DFT results

DFT (PBEsol) predicts that orthorhombic ordered Zr0.5Ti2.5O in Imm2, #44 has a νH of 0.265, a polycrystalline longitudinal elastic wave velocity vl of 7.154 km s⁻¹, a transverse sound velocity vt of the polycrystalline aggregate of 4.045 km s⁻¹ and a Debye temperature from elastic constants of 556.8 K.
DFT (PBEsol) predicts that cubic Ba3 Ge1 O5 in P-43m, #215 has a νH of 0.357, a polycrystalline longitudinal elastic wave velocity vl of 4.475 km s⁻¹, a transverse sound velocity vt of the polycrystalline aggregate of 2.107 km s⁻¹ and a Debye temperature from elastic constants of 265.9 K.
DFT (PBEsol) predicts that cubic Pd7 Te1 in Fm-3m, #225 has a νH of 0.406, a polycrystalline longitudinal elastic wave velocity vl of 4.444 km s⁻¹, a transverse sound velocity vt of the polycrystalline aggregate of 1.772 km s⁻¹ and a Debye temperature from elastic constants of 240.9 K.
DFT (r2SCAN) gives NbV3C4 in Pm-3m a νH of 0.211, a polycrystalline longitudinal elastic wave velocity vl of 9.804 km s⁻¹, a transverse sound velocity vt of the polycrystalline aggregate of 5.935 km s⁻¹ and a Debye temperature from elastic constants of 918.4 K.
DFT (PBEsol) gives cubic Ru2 Ti1 in Fd-3m, #227 a νH of 0.366, a polycrystalline longitudinal elastic wave velocity vl of 6.089 km s⁻¹, a transverse sound velocity vt of the polycrystalline aggregate of 2.801 km s⁻¹ and a Debye temperature from elastic constants of 382.1 K.
DFT (PBEsol) gives cubic Ge1 Rh1 Ta1 in F-43m, #216 a νH of 0.331, a polycrystalline longitudinal elastic wave velocity vl of 5.151 km s⁻¹, a transverse sound velocity vt of the polycrystalline aggregate of 2.589 km s⁻¹ and a Debye temperature from elastic constants of 334.9 K.
DFT (PBEsol) predicts that Sc6In2O in Fm-3m has a νH of 0.263, a polycrystalline longitudinal elastic wave velocity vl of 5.438 km s⁻¹, a transverse sound velocity vt of the polycrystalline aggregate of 3.085 km s⁻¹ and a Debye temperature from elastic constants of 379.8 K.
DFT (PBEsol) predicts that orthorhombic Pt1 Rh1 Ru1 W1 in Pmmm, #47 has a νH of 0.268, a polycrystalline longitudinal elastic wave velocity vl of 5.790 km s⁻¹, a transverse sound velocity vt of the polycrystalline aggregate of 3.262 km s⁻¹ and a Debye temperature from elastic constants of 445.9 K.
DFT (PBEsol) predicts that cubic In5 Mg3 Ni4 in P-43m, #215 has a νH of 0.326, a polycrystalline longitudinal elastic wave velocity vl of 4.344 km s⁻¹, a transverse sound velocity vt of the polycrystalline aggregate of 2.207 km s⁻¹ and a Debye temperature from elastic constants of 276.7 K.
DFT (PBEsol) predicts that orthorhombic Ag2 Co1 Pt3 Sc2 in Fmmm, #69 has a νH of 0.299, a polycrystalline longitudinal elastic wave velocity vl of 4.691 km s⁻¹, a transverse sound velocity vt of the polycrystalline aggregate of 2.513 km s⁻¹ and a Debye temperature from elastic constants of 335.6 K.
DFT (PBEsol) predicts that InGaV2As4 in Amm2 has a νH of 0.400, a polycrystalline longitudinal elastic wave velocity vl of 3.934 km s⁻¹, a transverse sound velocity vt of the polycrystalline aggregate of 1.608 km s⁻¹ and a Debye temperature from elastic constants of 188.7 K.
DFT (PBEsol) gives vacancy-ordered double perovskite Cs2TeBr6 a νH of 0.265, a polycrystalline longitudinal elastic wave velocity vl of 2.119 km s⁻¹, a transverse sound velocity vt of the polycrystalline aggregate of 1.198 km s⁻¹ and a Debye temperature from elastic constants of 120.5 K.
rev-vdW-DF2 predicts that cubic Al4 Nb1 Ti1 in F-43m, #216 has a νH of 0.204, a polycrystalline longitudinal elastic wave velocity vl of 7.583 km s⁻¹, a transverse sound velocity vt of the polycrystalline aggregate of 4.624 km s⁻¹ and a Debye temperature from elastic constants of 605.6 K.
hybrid DFT (HSE06) predicts that cubic Ca1 Sn1 Sr1 in F-43m, #216 has a νH of 0.226, a polycrystalline longitudinal elastic wave velocity vl of 3.981 km s⁻¹, a transverse sound velocity vt of the polycrystalline aggregate of 2.369 km s⁻¹ and a Debye temperature from elastic constants of 229.2 K.
DFT (LDA) gives half-Heusler LiZnN a νH of 0.208, a polycrystalline longitudinal elastic wave velocity vl of 7.292 km s⁻¹, a transverse sound velocity vt of the polycrystalline aggregate of 4.426 km s⁻¹ and a Debye temperature from elastic constants of 695.3 K.
DFT (PBEsol) predicts that half-Heusler NbIrSn has a νH of 0.325, a polycrystalline longitudinal elastic wave velocity vl of 5.036 km s⁻¹, a transverse sound velocity vt of the polycrystalline aggregate of 2.563 km s⁻¹ and a Debye temperature from elastic constants of 317.6 K.
DFT (PBEsol) predicts that orthorhombic Ag1 Au2 Zn1 in Cmmm, #65 has a νH of 0.415, a polycrystalline longitudinal elastic wave velocity vl of 3.470 km s⁻¹, a transverse sound velocity vt of the polycrystalline aggregate of 1.324 km s⁻¹ and a Debye temperature from elastic constants of 176.8 K.
DFT (PBEsol) predicts that orthorhombic In1 Mg1 Zr2 in Pmmm, #47 has a νH of 0.299, a polycrystalline longitudinal elastic wave velocity vl of 4.753 km s⁻¹, a transverse sound velocity vt of the polycrystalline aggregate of 2.546 km s⁻¹ and a Debye temperature from elastic constants of 305.7 K.
vdW-DF3-opt1 gives cubic Al1 Nb1 O4 in F-43m, #216 a νH of 0.402, a polycrystalline longitudinal elastic wave velocity vl of 7.579 km s⁻¹, a transverse sound velocity vt of the polycrystalline aggregate of 3.065 km s⁻¹ and a Debye temperature from elastic constants of 359.1 K.
DFT (PBEsol) gives monoclinic As2 B2 In2 P1 Sb1 in Pm, #6 a νH of 0.422, an empirically estimated Vickers hardness of 1.869 GPa, a polycrystalline longitudinal elastic wave velocity vl of 4.030 km s⁻¹, a transverse sound velocity vt of the polycrystalline aggregate of 1.483 km s⁻¹ and a Debye temperature from elastic constants of 183.4 K.
DFT (PBEsol) predicts that ZrZnAg2 in I-4m2 has a νH of 0.369, a polycrystalline longitudinal elastic wave velocity vl of 4.361 km s⁻¹, a transverse sound velocity vt of the polycrystalline aggregate of 1.987 km s⁻¹ and a Debye temperature from elastic constants of 259.3 K.
DFT (PBEsol) predicts that cubic Bi1 Ir1 Zr1 in F-43m, #216 has a νH of 0.318, a polycrystalline longitudinal elastic wave velocity vl of 4.302 km s⁻¹, a transverse sound velocity vt of the polycrystalline aggregate of 2.224 km s⁻¹ and a Debye temperature from elastic constants of 265.0 K.
DFT (PBEsol) gives cubic In1 Rh7 in Fm-3m, #225 a νH of 0.276, a polycrystalline longitudinal elastic wave velocity vl of 6.004 km s⁻¹, a transverse sound velocity vt of the polycrystalline aggregate of 3.342 km s⁻¹ and a Debye temperature from elastic constants of 458.5 K.
DFT (LDA) predicts that cubic B1 Mg1 Rh3 in Pm-3m, #221 has a νH of 0.275, a polycrystalline longitudinal elastic wave velocity vl of 6.447 km s⁻¹, a transverse sound velocity vt of the polycrystalline aggregate of 3.593 km s⁻¹ and a Debye temperature from elastic constants of 505.9 K.
DFT (PBEsol) predicts that double perovskite CaHe2ZrF6 has a νH of 0.320, a polycrystalline longitudinal elastic wave velocity vl of 5.808 km s⁻¹, a transverse sound velocity vt of the polycrystalline aggregate of 2.988 km s⁻¹ and a Debye temperature from elastic constants of 399.8 K.
DFT (PBEsol) gives orthorhombic ordered LaGe0.5Si0.5 in Amm2, #38 a νH of 0.258, a polycrystalline longitudinal elastic wave velocity vl of 4.455 km s⁻¹, a transverse sound velocity vt of the polycrystalline aggregate of 2.544 km s⁻¹ and a Debye temperature from elastic constants of 286.5 K.
PET-OMAD-S (machine-learned potential) predicts that Nb3Pd in Pm-3n has a νH of 0.329, a polycrystalline longitudinal elastic wave velocity vl of 5.322 km s⁻¹, a transverse sound velocity vt of the polycrystalline aggregate of 2.685 km s⁻¹ and a Debye temperature from elastic constants of 349.2 K.
DFT (PBEsol) predicts that A15 Cr3Pt in Pm-3n has a νH of 0.363, a polycrystalline longitudinal elastic wave velocity vl of 5.796 km s⁻¹, a transverse sound velocity vt of the polycrystalline aggregate of 2.687 km s⁻¹ and a Debye temperature from elastic constants of 390.6 K.
DFT (r2SCAN) gives cubic Hf3 N1 Ta1 in Pm-3m, #221 a νH of 0.255, a polycrystalline longitudinal elastic wave velocity vl of 4.801 km s⁻¹, a transverse sound velocity vt of the polycrystalline aggregate of 2.755 km s⁻¹ and a Debye temperature from elastic constants of 351.6 K.
DFT (PBEsol) predicts that trigonal Ti1 V5 in P-3m1, #164 has a νH of 0.438, a polycrystalline longitudinal elastic wave velocity vl of 5.780 km s⁻¹, a transverse sound velocity vt of the polycrystalline aggregate of 1.917 km s⁻¹ and a Debye temperature from elastic constants of 272.9 K.
DFT (PBEsol) predicts that cubic Te1 W3 in Pm-3n, #223 has a νH of 0.362, a polycrystalline longitudinal elastic wave velocity vl of 4.553 km s⁻¹, a transverse sound velocity vt of the polycrystalline aggregate of 2.116 km s⁻¹ and a Debye temperature from elastic constants of 277.2 K.
DFT (PBEsol) predicts that cubic Ba2 Mg1 Mo1 O6 in Fm-3m, #225 has a νH of 0.249, a polycrystalline longitudinal elastic wave velocity vl of 6.246 km s⁻¹, a transverse sound velocity vt of the polycrystalline aggregate of 3.611 km s⁻¹ and a Debye temperature from elastic constants of 507.0 K.